Relaxed structures from a DFT study of Ba on Al's site in InAl3As4 (P-43m)

They can include metastable forms and reference structures, such as a clean host or a free molecule. Learned potentials proposed many of the starting structures, and made any amorphous part.

A periodic cell (Al35As48BaIn12, charge +1), relaxed in r2SCAN:
96
Lattice="5.7807 11.5614 5.7807 5.7807 5.7807 -11.5614 -5.7807 11.5614 -5.7807" pbc="T T T"
As 1.529 18.903 -15.78
Al 0.001 14.456 -14.448
Al 2.92 23.104 -14.397
As 4.249 13.094 -13.083
As 1.545 15.845 -13.11
Al 2.894 14.484 -11.557
Al 2.89 20.278 -11.599
In 0.152 17.224 -11.42
As 3.846 10.617 -10.611
As 1.399 13.189 -10.082
As 4.288 15.848 -10.055
As 4.264 21.633 -10.069
As -1.537 15.81 -9.996
As 7.288 18.847 -10.042
As 1.555 18.885 -10.021
Al 0.029 8.681 -8.667
Al -2.875 11.554 -8.653
Al 2.776 11.749 -8.692
Al 5.781 14.469 -8.663
Al 5.727 20.218 -8.717
Al 2.88 23.121 -8.675
Ba 4.81 8.675 -8.648
Al -0.039 14.489 -8.598
Al 2.91 17.336 -8.647
Al 0.005 20.232 -8.65
As 7.171 21.67 -7.373
As 1.585 10.046 -7.298
As 7.314 10.039 -7.325
As -1.496 13.056 -7.27
As 4.29 13.073 -7.281
As 7.299 15.841 -7.276
As 1.509 15.855 -7.262
As 4.282 18.853 -7.267
As 1.512 21.623 -7.274
As 4.249 24.653 -7.3
As 3.814 6.716 -6.715
Al 8.56 20.258 -5.953
Al -2.88 8.691 -5.791
In 5.862 11.548 -5.812
In 0.047 11.576 -5.778
Al 2.903 14.462 -5.775
Al 8.686 14.455 -5.774
In 0.008 17.357 -5.755
In 5.815 17.358 -5.774
Al 2.899 20.238 -5.767
In 5.739 23.158 -5.781
Al 2.88 25.996 -5.757
In -5.692 11.613 -5.747
Al -2.864 14.404 -5.724
Al 2.773 8.658 -5.593
As -1.486 10.075 -4.302
As 4.306 10.061 -4.281
As 1.533 13.081 -4.262
As 7.284 13.085 -4.263
As -1.487 15.846 -4.265
As 4.287 15.861 -4.28
As 10.084 15.854 -4.284
As 1.519 18.862 -4.264
As 7.364 18.875 -4.252
As 4.295 21.619 -4.265
As 1.396 7.248 -4.157
Al -0.002 2.894 -2.885
Al -0.042 8.738 -2.855
Al 2.886 11.54 -2.891
Al -2.867 11.605 -2.944
Al 5.717 14.402 -2.907
Al 0.009 14.459 -2.881
Al 8.556 17.163 -2.879
Al 2.892 17.348 -2.886
Al 0.015 20.246 -2.887
Al 2.895 5.78 -2.846
As 1.546 4.227 -1.495
As 4.279 7.297 -1.489
As 1.507 10.063 -1.483
As 4.243 13.047 -1.493
As -1.5 13.081 -1.509
As 1.512 15.848 -1.497
As 7.172 15.752 -1.452
As -1.486 18.878 -1.507
As 4.283 18.871 -1.522
As 1.505 21.626 -1.506
In 0.175 5.913 -0.103
Al 2.91 8.691 0.019
In -0.002 11.586 -0.001
In 5.79 11.572 0.005
Al 2.874 14.45 0.009
In 0.001 17.358 -0.001
In 5.735 17.356 0.011
As 4.294 10.075 1.513
As 7.292 13.06 1.531
As 4.262 15.832 1.517
As 1.513 18.875 1.496
As 1.558 7.32 1.558
Al 2.899 11.56 2.897
Al 2.875 17.354 2.87
As 4.287 13.068 4.285

A periodic cell (Al35As48BaIn12, atomic moments summing to 0.5 μB), relaxed in r2SCAN:
96
Lattice="5.7807 11.5614 5.7807 5.7807 5.7807 -11.5614 -5.7807 11.5614 -5.7807" pbc="T T T"
Al -0.001 14.462 -14.447
As 4.24 13.109 -13.089
As 1.537 15.85 -13.098
In -0.021 11.59 -11.569
Al 2.881 14.47 -11.555
Al 2.904 20.276 -11.588
In 0.101 17.238 -11.443
As 3.804 10.6 -10.602
As 1.396 13.184 -10.065
As 4.283 15.844 -10.059
As 4.265 21.634 -10.068
As -1.541 15.814 -9.997
As 7.286 18.841 -10.042
As 1.545 18.875 -10.043
Al 0.022 8.676 -8.671
Ba 4.961 8.678 -8.654
Al -2.875 11.551 -8.663
Al 2.776 11.716 -8.702
Al 5.78 14.456 -8.672
Al 2.897 17.333 -8.659
Al 0.001 20.225 -8.666
Al 5.723 20.218 -8.721
Al 2.88 23.124 -8.674
Al 8.656 23.128 -8.682
Al -0.056 14.486 -8.614
As 7.171 21.643 -7.383
As 1.569 10.041 -7.298
As 7.365 10.074 -7.3
As -1.489 13.045 -7.283
As 4.284 13.062 -7.29
As 1.504 15.843 -7.274
As 7.292 15.835 -7.28
As 4.274 18.844 -7.28
As 10.059 18.848 -7.274
As 1.506 21.617 -7.282
As 4.251 24.652 -7.297
As 3.796 6.74 -6.746
Al 8.553 20.26 -5.93
Al -2.881 8.68 -5.791
In 5.858 11.549 -5.812
In -5.703 11.599 -5.756
In 0.04 11.566 -5.788
Al 2.9 14.453 -5.784
Al 8.683 14.459 -5.771
In 0.01 17.355 -5.768
In 5.804 17.352 -5.774
Al 2.899 20.234 -5.777
Al -2.852 14.402 -5.75
Al 2.78 8.641 -5.624
As -1.481 10.065 -4.314
As 4.3 10.056 -4.294
As -4.2 13.077 -4.261
As 1.528 13.072 -4.269
As 7.279 13.085 -4.263
As -1.484 15.846 -4.274
As 4.278 15.846 -4.284
As 10.074 15.858 -4.279
As 1.52 18.859 -4.269
As 7.341 18.861 -4.256
As 4.294 21.618 -4.277
As 1.398 7.27 -4.16
Al -0.005 2.892 -2.879
Al 2.878 5.778 -2.86
Al -0.06 8.72 -2.862
Al 2.881 11.527 -2.897
Al -2.855 11.575 -2.943
Al 5.705 14.39 -2.897
Al 0.007 14.453 -2.889
Al 8.552 17.18 -2.862
Al 2.894 17.34 -2.889
Al 0.02 20.25 -2.894
Al -2.842 17.341 -2.843
As 1.534 4.235 -1.486
As 4.273 7.293 -1.499
As 1.498 10.049 -1.495
As 4.227 13.031 -1.498
As -1.5 13.073 -1.512
As 7.161 15.734 -1.475
As 1.509 15.842 -1.501
As -1.476 18.891 -1.506
As 4.282 18.859 -1.52
As 1.511 21.621 -1.511
In 0.114 5.897 -0.097
Al 2.9 8.681 0.012
In 0.003 11.575 -0.005
In 5.787 11.571 0.001
Al 2.873 14.445 0.009
Al 8.655 14.444 0.02
In 5.754 17.348 0.014
In 0.001 17.357 -0.002
As 1.547 7.301 1.543
As 4.288 10.067 1.505
As 7.287 13.06 1.529
As 4.261 15.829 1.515
As 1.509 18.869 1.501
Al 2.899 11.555 2.899

A periodic cell (Al35As48BaIn12, charge +2, atomic moments summing to 0.5 μB), relaxed in r2SCAN:
96
Lattice="5.7807 11.5614 5.7807 5.7807 5.7807 -11.5614 -5.7807 11.5614 -5.7807" pbc="T T T"
Al -0.006 14.486 -14.461
As 4.231 13.071 -13.099
As 1.508 15.845 -13.079
As 2.35 22.027 -12.217
In -0.098 17.33 -11.652
Al 2.873 14.453 -11.576
Al 2.961 19.808 -11.508
As 3.789 10.396 -10.532
As 4.051 21.881 -10.317
As 1.441 13.121 -10.092
As -1.532 15.839 -10.074
As 4.296 15.762 -10.05
As 1.447 18.699 -10.009
As 7.331 12.942 -9.949
Al 5.733 20.106 -8.764
Al -2.872 11.595 -8.691
Al 2.737 11.615 -8.671
Al 5.806 14.397 -8.653
Al -0.037 14.483 -8.685
Al 2.88 17.221 -8.659
Al 0.005 20.205 -8.66
Al 2.798 23.244 -8.627
Ba 5.947 9.539 -8.442
As 7.095 21.665 -7.47
As 4.199 18.849 -7.358
As 4.172 7.275 -7.322
As 1.489 10.021 -7.287
As 4.331 12.951 -7.292
As -1.477 13.077 -7.317
As 1.518 15.752 -7.257
As 7.271 15.845 -7.309
As 1.489 21.637 -7.315
As 4.255 24.685 -7.296
Al 8.458 20.174 -6
In -0.022 5.83 -5.77
Al 2.85 8.581 -5.788
In -0.001 11.558 -5.799
Al -2.868 14.374 -5.773
Al 2.912 14.368 -5.764
Al 8.704 14.559 -5.773
In 0.033 17.309 -5.767
In 5.754 17.363 -5.83
Al 2.878 20.262 -5.813
In 5.725 23.148 -5.803
In 5.821 11.686 -5.503
As -1.464 10.009 -4.31
As 4.278 9.986 -4.296
As 1.521 13.009 -4.255
As -4.205 13.062 -4.256
As -1.489 15.803 -4.254
As 4.242 15.863 -4.326
As 10.076 15.904 -4.268
As 1.513 18.878 -4.304
As 7.257 18.853 -4.314
As 4.262 21.627 -4.302
As 1.491 7.267 -4.228
As 7.296 13.286 -4.175
Al -2.885 11.49 -2.979
Al 2.885 5.747 -2.888
Al 0.004 8.653 -2.897
Al 2.897 11.492 -2.878
Al 0.03 14.426 -2.889
Al 8.626 17.338 -2.884
Al 2.88 17.36 -2.928
Al 5.761 20.237 -2.929
Al 0.1 20.37 -2.946
Al 5.705 14.56 -2.839
Al -2.571 17.441 -2.786
As -1.432 12.921 -1.568
As 1.525 4.216 -1.506
As 4.295 7.231 -1.506
As 1.546 9.954 -1.484
As 4.239 13.071 -1.538
As 1.51 15.845 -1.528
As 7.233 15.878 -1.48
As 4.263 18.855 -1.544
As -1.359 19.07 -1.499
As 1.537 21.707 -1.503
In 0.065 5.824 -0.103
In 0.116 17.478 -0.077
In 0.027 0.08 0.027
Al 2.93 8.58 0.035
In 0.038 11.444 -0.009
In 5.764 11.595 -0.031
Al 2.888 14.462 -0.025
Al 8.624 14.476 -0.004
Al 2.906 20.257 -0.048
As 1.497 13.039 1.438
As 4.272 10.071 1.462
As 7.271 13.071 1.492
As 4.272 15.835 1.48
As 1.542 18.913 1.515
Al 2.877 17.329 2.83
Al 2.887 11.543 2.864
Al 5.762 14.448 2.869
As 4.25 13.062 4.237

A periodic cell (Al17As24BaIn6, charge -1), relaxed in r2SCAN:
48
Lattice="-5.7807 -5.7807 5.7807 -5.7807 5.7807 5.7807 -5.7807 0 -11.5614" pbc="T T T"
As -7.936 0.859 -6.677
Al -8.692 -2.935 -5.74
In -5.744 -0.104 -5.734
Al -8.855 2.847 -5.672
As -10.021 -4.318 -4.281
As -7.258 -1.577 -4.215
As -10.19 1.507 -4.152
Al -2.918 -0.012 -2.929
Al -8.58 0.071 -2.904
Al -11.66 2.905 -2.836
Ba -12.073 -2.896 -2.458
As -10.044 4.274 -1.557
As -7.294 -4.319 -1.511
As -4.282 -1.501 -1.516
As -13.115 1.489 -1.498
As -7.209 1.587 -1.548
As -9.768 -1.316 -1.384
Al -8.58 -2.843 0.009
In -17.302 0.015 -0.001
In -5.779 0.018 -0.026
In -11.482 0.054 -0.025
Al -8.659 2.907 -0.043
As -10.033 -4.263 1.438
As -13.051 -1.529 1.393
As -7.249 -1.471 1.537
As -1.525 -1.478 1.498
As -4.27 1.519 1.487
As -10.042 1.565 1.512
As -7.286 4.3 1.457
Al -11.55 -2.862 2.782
Al -14.428 -0.017 2.797
Al -5.793 2.916 2.838
Al -5.885 -2.936 2.912
Al -3.042 -0.127 2.897
Al -8.65 0.048 2.863
Al -11.568 2.855 2.94
As -10.088 -1.482 4.144
As -7.269 1.568 4.234
As -7.351 -4.327 4.279
As -4.389 -1.646 4.289
Al -8.761 -2.851 5.675
In -11.535 -0.016 5.732
In -5.766 0.031 5.725
Al -8.67 2.911 5.768
As -7.593 -1.234 6.971
As -10.15 1.584 7.247
Al -8.771 0.09 8.587
As -10.056 -1.516 10.007

A periodic cell (Al35As48BaIn12, charge -1), relaxed in r2SCAN:
96
Lattice="5.7807 11.5614 5.7807 5.7807 5.7807 -11.5614 -5.7807 11.5614 -5.7807" pbc="T T T"
Al -0.012 14.462 -14.441
As 1.505 15.865 -13.082
As 4.191 13.084 -13.044
In -0.006 11.575 -11.561
In 5.779 17.35 -11.557
In 5.773 23.134 -11.556
Al 2.843 14.466 -11.54
In 0.003 17.25 -11.46
Al 2.961 20.281 -11.531
As 4.008 10.295 -10.315
As 4.271 15.834 -10.058
As 1.517 18.868 -10.073
As 1.421 13.14 -10.042
As -1.538 15.78 -9.967
As 7.281 18.83 -10.029
As 4.308 21.629 -10.01
As 7.281 24.639 -10.046
Al -2.873 11.553 -8.666
Al 2.81 11.617 -8.733
Al 5.772 14.437 -8.671
Al 2.878 17.33 -8.678
Al 8.679 17.322 -8.655
Al 5.761 20.214 -8.668
Al 2.885 23.124 -8.657
Al 8.643 23.108 -8.667
Al -0.04 14.446 -8.613
Ba 5.345 8.542 -8.298
As 1.528 10.032 -7.291
As -1.483 13.034 -7.278
As 4.263 13.041 -7.303
As 1.504 15.834 -7.283
As 7.276 15.823 -7.279
As 4.258 18.829 -7.288
As 10.042 18.84 -7.27
As 1.497 21.611 -7.282
As 7.214 21.615 -7.33
As 4.254 24.647 -7.277
As 7.547 10.232 -7.16
As 3.618 6.654 -6.676
In -0.005 5.775 -5.756
Al -2.886 8.662 -5.777
In 0.013 11.531 -5.778
In -5.729 11.586 -5.769
In 5.846 11.59 -5.784
Al -2.852 14.419 -5.782
Al 2.886 14.43 -5.794
Al 8.68 14.462 -5.765
In 5.777 17.332 -5.77
In 0.015 17.35 -5.779
Al 2.896 20.227 -5.78
Al 8.598 20.263 -5.843
Al 2.731 8.611 -5.639
As -1.485 10.029 -4.281
As 4.285 10.036 -4.322
As -4.144 13.021 -4.33
As 1.509 13.051 -4.274
As -1.483 15.845 -4.281
As 4.254 15.816 -4.284
As 10.059 15.861 -4.27
As 1.523 18.849 -4.27
As 7.297 18.836 -4.267
As 4.287 21.61 -4.278
As 7.282 13.096 -4.236
As 1.364 7.28 -4.117
Al 2.858 5.765 -2.865
Al 5.772 8.663 -2.896
Al 2.86 11.498 -2.908
Al -2.855 11.55 -2.939
Al 0.001 14.444 -2.891
Al 5.675 14.368 -2.878
Al 8.523 17.194 -2.861
Al 2.888 17.323 -2.883
Al -2.794 17.404 -2.873
Al 5.786 20.214 -2.886
Al 0.048 20.266 -2.894
Al -0.1 8.677 -2.804
As 1.499 4.253 -1.476
As 4.267 7.285 -1.507
As 1.48 10.035 -1.487
As 4.193 13 -1.497
As -1.504 13.066 -1.507
As 7.13 15.705 -1.49
As 1.497 15.828 -1.493
As 4.271 18.836 -1.506
As -1.444 18.926 -1.503
As 1.529 21.622 -1.505
In 0.001 5.826 -0.035
Al 2.887 8.664 0.01
In 5.775 11.563 0.004
Al 2.867 14.433 0.02
Al 8.642 14.454 0.021
As 1.517 7.281 1.518
As 4.281 10.049 1.507
As 7.277 13.054 1.527
As 4.256 15.822 1.516
Al 5.766 14.442 2.911

A periodic cell (Al17As24BaIn6, charge -1), relaxed in r2SCAN with forces of up to 0.31 eV/Å left:
48
Lattice="-5.7807 -5.7807 5.7807 -5.7807 5.7807 5.7807 -5.7807 0 -11.5614" pbc="T T T"
As -7.865 0.968 -6.75
In -11.524 -5.738 -5.759
Al -8.685 -2.901 -5.727
In -5.745 -0.051 -5.737
Al -8.859 2.866 -5.675
As -10.023 -4.281 -4.259
As -7.262 -1.525 -4.215
As -10.191 1.529 -4.142
Al -2.929 0.016 -2.904
Al -8.59 0.092 -2.882
Al -5.81 -2.893 -2.832
Al -11.672 2.93 -2.825
Ba -12.187 -2.717 -2.608
As -7.302 -4.289 -1.491
As -4.301 -1.475 -1.501
As -13.121 1.505 -1.482
As -7.226 1.601 -1.519
As -10.058 4.296 -1.543
As -9.787 -1.33 -1.386
Al -8.598 -2.832 0.037
In -5.785 0.045 0.002
In -11.475 0.06 -0.016
Al -8.674 2.936 -0.028
As -13.08 -1.494 1.396
As -10.053 -4.236 1.475
As -1.537 -1.457 1.512
As -10.06 1.593 1.52
As -4.28 1.552 1.516
As -7.304 4.338 1.466
As -7.289 -1.422 1.55
Al -11.596 -2.835 2.79
Al -14.436 0.008 2.827
Al -5.812 2.964 2.845
Al -5.926 -2.876 2.934
Al -3.042 -0.099 2.916
Al -8.678 0.086 2.893
As -10.132 -1.458 4.147
As -7.278 1.611 4.238
As -7.361 -4.295 4.304
As -4.391 -1.615 4.305
Al -8.802 -2.832 5.674
In -5.755 0.078 5.721
In -11.539 0.021 5.755
Al -8.686 2.937 5.784
As -7.731 -1.071 6.853
As -10.191 1.649 7.272
Al -8.811 0.151 8.605
As -10.062 -1.479 10.019

A periodic cell (Al35As48BaIn12, charge -1), relaxed in r2SCAN:
96
Lattice="5.7807 11.5614 5.7807 5.7807 5.7807 -11.5614 -5.7807 11.5614 -5.7807" pbc="T T T"
Al -0.011 14.459 -14.446
As 4.201 13.099 -13.069
As 1.506 15.859 -13.086
In -0.001 11.573 -11.569
In 5.773 23.131 -11.56
Al 2.847 14.462 -11.549
In 0.009 17.262 -11.482
Al 2.956 20.266 -11.537
As 3.902 10.399 -10.425
As 4.27 15.829 -10.06
As 1.518 18.861 -10.071
As 7.281 24.638 -10.054
As 1.402 13.16 -10.048
As -1.548 15.802 -9.99
As 7.279 18.827 -10.038
As 4.295 21.628 -10.024
Al -2.874 11.553 -8.672
Al 2.785 11.643 -8.733
Al 5.772 14.435 -8.673
Al 2.876 17.325 -8.679
Al 8.675 17.321 -8.66
Al 5.745 20.209 -8.689
Al 2.882 23.123 -8.662
Al 8.645 23.109 -8.673
Al -0.059 14.47 -8.627
Ba 5.287 8.673 -8.423
As 7.198 21.61 -7.358
As 1.53 10.032 -7.296
As -1.489 13.042 -7.289
As 4.265 13.037 -7.304
As 1.501 15.83 -7.284
As 7.276 15.821 -7.282
As 4.256 18.825 -7.292
As 10.043 18.839 -7.277
As 1.496 21.608 -7.287
As 4.254 24.644 -7.283
As 7.541 10.214 -7.165
As 3.707 6.736 -6.77
Al 8.576 20.255 -5.871
In -0.005 5.777 -5.763
In 0.013 11.541 -5.793
In -5.73 11.587 -5.767
In 5.848 11.579 -5.784
Al -2.856 14.41 -5.777
Al 2.885 14.428 -5.794
Al 8.681 14.46 -5.769
In 0.013 17.348 -5.78
In 5.778 17.334 -5.774
Al 2.896 20.226 -5.785
Al 2.746 8.605 -5.653
As -1.488 10.04 -4.3
As 4.286 10.031 -4.321
As -4.155 13.022 -4.316
As 1.511 13.047 -4.276
As -1.485 15.841 -4.282
As 4.254 15.818 -4.289
As 10.06 15.856 -4.274
As 1.521 18.849 -4.273
As 7.299 18.837 -4.27
As 4.286 21.612 -4.285
As 7.281 13.095 -4.241
As 1.374 7.28 -4.136
Al 2.853 5.767 -2.869
Al 5.772 8.656 -2.898
Al -2.856 11.547 -2.938
Al 2.866 11.498 -2.91
Al 0.001 14.44 -2.894
Al 5.682 14.376 -2.882
Al 8.532 17.197 -2.864
Al 2.886 17.323 -2.888
Al -2.794 17.395 -2.867
Al 5.785 20.218 -2.893
Al 0.045 20.266 -2.898
Al -0.094 8.688 -2.834
As 1.503 4.245 -1.478
As 4.265 7.28 -1.509
As 1.483 10.031 -1.496
As 4.199 13.005 -1.502
As -1.501 13.059 -1.51
As 7.14 15.715 -1.494
As 1.497 15.827 -1.498
As 4.272 18.836 -1.513
As -1.444 18.924 -1.506
As 1.524 21.626 -1.509
In 0.014 5.843 -0.06
Al 2.886 8.661 0.007
In -0.001 11.559 0
In 5.775 11.562 -0.002
Al 2.867 14.432 0.014
Al 8.642 14.451 0.014
Al 2.893 20.224 -0.006
As 1.52 7.276 1.521
As 4.279 10.05 1.501
As 7.277 13.054 1.522
As 4.258 15.822 1.511
Al 5.767 14.443 2.906

A periodic cell (Al17As24BaIn6, charge -1), relaxed in r2SCAN with forces of up to 0.16 eV/Å left:
48
Lattice="-5.7807 -5.7807 5.7807 -5.7807 5.7807 5.7807 -5.7807 0 -11.5614" pbc="T T T"
As -10.065 -1.593 -7.22
As -7.458 1.312 -7.224
Al -8.596 -2.995 -5.795
In -5.807 -0.059 -5.818
Al -8.742 2.783 -5.824
As -9.885 -4.472 -4.404
As -7.281 -1.538 -4.26
As -10.096 1.445 -4.266
Al -2.891 -0.027 -2.915
Al -8.53 0.097 -2.883
Al -11.557 2.868 -2.917
Al -5.78 -2.858 -2.844
Ba -11.473 -2.388 -2.828
As -13.029 1.444 -1.579
As -7.16 1.619 -1.551
As -10.042 4.25 -1.55
As -7.275 -4.311 -1.536
As -4.28 -1.483 -1.486
As -9.478 -1.03 -1.01
In -5.829 -0.007 -0.004
Al -8.657 2.889 -0.045
Al -8.54 -2.923 0.073
In -11.534 0.071 0.072
As -10.033 -4.329 1.439
As -13.047 -1.595 1.382
As -7.279 4.292 1.447
As -4.295 1.468 1.488
As -10.056 1.6 1.546
As -7.228 -1.509 1.602
Al -11.502 -2.867 2.76
Al -14.376 -0.096 2.82
Al -5.78 2.912 2.811
Al -2.968 -0.096 2.9
Al -8.665 0.036 2.862
Al -5.812 -2.892 2.979
As -10.087 -1.492 4.149
As -7.287 1.584 4.202
As -4.282 4.244 4.216
As -7.314 -4.329 4.288
Al -8.795 -2.926 5.67
In -11.527 -0.01 5.736
In -5.825 0.036 5.677
Al -8.682 2.889 5.777
In -5.767 5.723 5.762
As -7.721 -1.199 6.886
As -10.158 1.59 7.276
As -7.297 4.248 7.282
Al -8.792 0.062 8.597

A periodic cell (Al35As48BaIn12, charge -1), relaxed in r2SCAN:
96
Lattice="5.7807 11.5614 5.7807 5.7807 5.7807 -11.5614 -5.7807 11.5614 -5.7807" pbc="T T T"
Al -0.007 14.483 -14.458
Al 2.879 11.573 -14.448
As 4.241 13.083 -13.052
As 1.476 15.905 -13.084
As 4.225 18.889 -13.101
As 2.08 22.241 -12.507
In -0.003 11.59 -11.579
Al 2.867 14.496 -11.591
In -0.112 17.346 -11.555
In 5.75 17.394 -11.576
In 5.756 23.168 -11.567
Al 2.878 8.701 -11.533
In 5.704 11.546 -11.525
Al 3.023 20.315 -11.441
As 4.184 10.08 -10.058
As 1.511 13.109 -10.096
As 4.266 15.862 -10.08
As 1.481 18.886 -10.11
As 7.285 24.652 -10.052
As -1.527 15.815 -10.023
As 7.288 18.845 -10.047
As 4.397 21.646 -9.934
Al -2.858 11.584 -8.69
Al 2.848 11.567 -8.725
Al 0.049 14.477 -8.717
Al 5.771 14.464 -8.689
Al 2.874 17.372 -8.714
Al 2.881 23.148 -8.677
Al 5.847 20.229 -8.608
Ba 6.254 8.633 -8.29
As -1.419 13.092 -7.382
As 1.475 10.071 -7.295
As 4.23 13.091 -7.326
As 7.269 15.838 -7.29
As 1.506 15.877 -7.309
As 4.264 18.854 -7.314
As 10.026 18.867 -7.291
As 1.492 21.634 -7.304
As 7.306 21.632 -7.263
As 4.26 24.663 -7.293
As 3.934 7.123 -7.152
Al -2.815 14.433 -5.891
Al -2.881 8.675 -5.783
In -0.025 11.571 -5.793
Al 2.866 14.469 -5.802
Al 8.664 14.452 -5.782
In 5.752 17.343 -5.789
In -0.02 17.357 -5.8
Al 2.894 20.242 -5.812
In -0.023 5.813 -5.748
Al 2.767 8.644 -5.737
In 5.72 11.678 -5.721
As -3.953 12.775 -4.626
As -1.42 9.978 -4.278
As 4.238 10.053 -4.311
As 1.483 13.085 -4.288
As 4.251 15.835 -4.284
As -1.536 15.852 -4.293
As 10.031 15.854 -4.278
As 1.527 18.84 -4.319
As 7.254 18.841 -4.282
As 4.277 21.628 -4.309
As 1.462 7.271 -4.187
As 7.249 13.152 -4.203
Al -2.812 11.486 -2.969
Al -0.012 2.898 -2.884
Al 2.875 5.765 -2.868
Al 5.766 8.693 -2.915
Al 2.851 11.552 -2.909
Al -0.017 14.479 -2.904
Al 2.879 17.339 -2.897
Al 8.543 17.263 -2.877
Al -2.782 17.483 -2.887
Al 5.766 20.238 -2.901
Al 0.099 20.293 -2.948
Al 0.003 8.638 -2.827
Al 5.71 14.462 -2.84
As 1.476 4.286 -1.485
As 4.259 7.313 -1.523
As 1.485 10.078 -1.485
As 4.208 13.055 -1.509
As 7.185 15.8 -1.457
As 1.479 15.857 -1.5
As 4.261 18.85 -1.519
As -1.393 18.996 -1.544
As 1.561 21.625 -1.549
Al 2.883 8.69 0.002
In 5.768 11.585 -0.02
Al 2.862 14.462 0.006
Al 8.645 14.458 0.009
As 1.494 7.296 1.49
As 4.29 10.069 1.491
As 7.272 13.07 1.511
As 4.252 15.842 1.509
Al 2.894 11.552 2.89
In 5.752 11.515 5.705

A periodic cell (Al35As48BaIn12, charge +1), relaxed in r2SCAN:
96
Lattice="5.7807 11.5614 5.7807 5.7807 5.7807 -11.5614 -5.7807 11.5614 -5.7807" pbc="T T T"
Al 0.002 14.476 -14.452
As 1.498 15.874 -13.076
As 2.052 22.06 -12.546
Al 2.871 14.502 -11.568
In -0.048 17.385 -11.612
Al 3.03 20.14 -11.426
As 3.751 10.466 -10.554
As 1.418 13.169 -10.096
As 4.287 15.829 -10.052
As -1.525 15.876 -10.069
As 7.28 13.018 -10.033
As 1.497 18.815 -10.044
As 4.338 21.639 -9.992
Al -2.875 11.573 -8.68
Al 2.709 11.661 -8.683
Al 5.782 14.441 -8.667
Al -0.042 14.519 -8.671
Al 2.891 17.315 -8.663
Al 0.011 20.22 -8.659
Al 5.782 20.191 -8.67
Ba 5.763 9.567 -8.624
Al 2.902 23.119 -8.633
As 4.178 7.266 -7.294
As 1.5 10.043 -7.285
As 4.278 13.021 -7.307
As -1.491 13.089 -7.32
As 1.514 15.82 -7.274
As 7.278 15.825 -7.286
As 4.265 18.835 -7.293
As 1.499 21.616 -7.278
As 7.228 21.632 -7.346
As 4.265 24.664 -7.289
Al 8.534 20.134 -5.914
Al 2.872 2.904 -5.77
In -0.009 5.809 -5.768
Al 2.861 8.598 -5.778
Al -2.877 8.683 -5.798
In -0.004 11.58 -5.801
Al -2.876 14.384 -5.767
Al 2.885 14.421 -5.768
Al 8.693 14.501 -5.765
In 0.018 17.342 -5.772
In 5.765 17.328 -5.78
Al 2.9 20.231 -5.786
In 5.755 23.135 -5.802
In -5.728 11.609 -5.734
In 5.77 11.676 -5.605
As 4.271 10.015 -4.284
As -1.483 10.057 -4.298
As 1.509 13.043 -4.261
As -1.491 15.823 -4.277
As 4.267 15.819 -4.281
As 10.069 15.876 -4.267
As 7.271 18.825 -4.271
As 1.529 18.85 -4.277
As 4.278 21.623 -4.287
As 1.483 7.286 -4.229
As -4.212 13.073 -4.249
As 7.338 13.158 -4.184
Al 2.873 5.769 -2.878
Al 0.003 8.704 -2.906
Al 2.89 11.527 -2.883
Al -2.878 11.553 -2.933
Al 0.015 14.448 -2.876
Al 2.892 17.331 -2.891
Al 8.643 17.318 -2.856
Al -2.704 17.442 -2.886
Al 5.774 20.233 -2.907
Al 0.075 20.287 -2.908
Al 5.744 14.475 -2.837
As -1.573 7.367 -1.577
As 1.508 4.238 -1.491
As 4.277 7.267 -1.506
As 1.51 10.034 -1.485
As -1.492 13.047 -1.513
As 4.248 13.053 -1.504
As 1.509 15.835 -1.497
As 7.246 15.835 -1.479
As 4.271 18.851 -1.523
As -1.411 18.952 -1.473
As 1.526 21.658 -1.498
In 0.006 5.881 -0.159
Al 2.902 8.641 0.005
In 0.015 11.556 0.007
In 5.774 11.568 0
Al 2.887 14.446 0.01
In 0.03 17.353 0.015
As 4.282 10.035 1.499
As 1.521 13.052 1.517
As 7.282 13.067 1.51
As 4.278 15.838 1.5
As 1.516 18.88 1.504
Al 2.9 11.528 2.887
Al 5.767 14.445 2.886
Al 2.874 17.334 2.855
As 4.283 13.034 4.264
